{"formula": "Lu2MnNi3Ge4", "sg": "C222", "xc": "SevenNet-0 (machine-learned potential)", "bulk modulus B [GPa]": 117}
{"formula": "rhombohedral Cl2FrK", "sg": "R-3m", "xc": "PBEsol", "total (electronic + ionic) dielectric constant": 6.1}
{"formula": "Ti4AuAsC2", "sg": "P-6m2", "xc": "r2SCAN", "crystallographic density Dx [g/cm³]": 7.455, "average nearest-neighbor distance [Å]": 2.288, "lattice parameter a [Å]": 3.132, "c lattice constant [Å]": 12.78, "mean distance d_avg of the 6 nearest atoms from the C site [Å]": 2.141}
{"formula": "hexagonal Mg3Sc", "sg": "P63/mmc", "xc": "LDA", "N(E) within ~0.2 eV of EF [states/eV per atom]": 0.951}
{"formula": "cubic IrSbTi6", "sg": "Pm-3", "xc": "HSE06", "E_f [eV/atom]": -0.53}
{"formula": "trigonal C4Ge2Si5Zr", "sg": "P3m1", "xc": "PBEsol", "E_f [eV/atom]": 0.14}
{"formula": "tetragonal BiOPSr4", "sg": "I4mm", "xc": "PET-MAD-S 1.6 (machine-learned potential)", "polycrystalline shear modulus in the Voigt-Reuss-Hill approximation [GPa]": 28.91, "Young's modulus (Voigt–Reuss–Hill average) [GPa]": 70.22, "elastic tensor component C11 [GPa]": 85.66, "elastic tensor component C12 [GPa]": 24.34, "elastic tensor component C13 [GPa]": 18.55, "elastic tensor component C33 [GPa]": 76.11}
{"formula": "tetragonal Al3Rh4Ti", "sg": "P4/mmm", "xc": "HSE06", "average volume per atom [A^3/atom]": 13.5}